First-principles data

Compound & System & Method & Remark & Result \\
\hline
methylated amorphous SiO2 (a model of SiOCH), with 2.8 Si-CH3 and 1.4 OH per nm² & dicobalt hexacarbonyl tert-butylacetylene adsorbed on a full inhibitor layer of (dimethylamino)trimethylsilane (bound by SiMe3(NMe2) + H* → SiC3H9* + C2H7N; 0.7 per nm²), 1.45 nm² cell & transition-state theory on ωB97M-V//r2SCAN+rVV10 & not checked against measurements; its electronic state is in doubt; one patch of a glass that a learned potential made; the slab may have a lower form; with estimated vibrations & activation energy of non-dissociative desorption at 250 °C (Arrhenius) 0.78 eV; log10[k_des,mol (s⁻¹)] at 150 °C 9.5; log10[k_des,mol (s⁻¹)] at 250 °C 11.4; log10[k_des,mol (s⁻¹)] at 350 °C 12.5 \\
clean (110) facet of W & reaction [C2H5S]* + Hf(NMe2)4 → NMe2* + [C2H5S]Hf(NMe2)3 (Hf(NMe2)4 = tetrakis(dimethylamido)hafnium) at a full inhibitor layer of diethyl disulfide (bound by Et2S2 → 2 C2H5S*; 2.7 per nm²), less one molecule per cell,, 1.48 nm² supercell, gas pressure 10 Pa & transition-state theory on rev-vdW-DF2//r2SCAN+rVV10 & not checked against measurements; an unconfirmed saddle; with estimated vibrations & log10 of the surface reaction rate constant relative to the adsorbed state, k in s⁻¹, T = 250 °C 1.0 \\